Computed values

At the ωB97X-D3(BJ) level, the gas-phase ligand exchange Ga(C2H5)3 + Ga(CH3)3 → Ga(C2H5)2(CH3) + Ga(C2H5)(CH3)2 shows a r(Ga–C) of the reacting bond in the first reactant of 1.98 Å, a MBO of the reacting Ga–C bond in reactant 1 of 1.01, a Ga Hirshfeld charge (first reactant) of 0.50 e, a d(Ga–C) of the reacting bond in the second reactant of 1.97 Å, a Ga-C Mayer BO (reacting bond, reactant 2) of 1.03 and a Hirshfeld (stockholder) charge of gallium in the second reactant of 0.52 e. According to ωB97X-D3(BJ), gas-phase ligand exchange between GaH(CH3)2 and SiH4 to form GaH2(CH3) and SiH3CH3 has a r(Ga–C) of the reacting bond in the first reactant of 1.97 Å, a MBO of the reacting Ga–C bond in reactant 1 of 1.03, a Ga Hirshfeld charge (first reactant) of 0.47 e, a d(Si–H) of the reacting bond in the second reactant of 1.48 Å, a Si-H Mayer BO (reacting bond, reactant 2) of 0.96 and a Hirshfeld (stockholder) charge of silicon in the second reactant of 0.29 e. At the ωB97X-D3(BJ) level, the protonolysis reaction Ga(CH3)2(OH)(g) + H2O(g) → Ga(CH3)(OH)2(g) + CH4(g) shows a r(Ga–C) of the reacting bond in the first reactant of 1.95 Å, a MBO of the reacting Ga–C bond in reactant 1 of 1.06, a Ga Hirshfeld charge (first reactant) of 0.56 e, a d(H–O) of the reacting bond in the second reactant of 0.96 Å and a H-O Mayer BO (reacting bond, reactant 2) of 1.00.